compound; space group; method; highest zone-centre vibration of the computed cell [cm⁻¹]
BaSrTiSe4; P21/m; HSE06 hybrid DFT; 378.5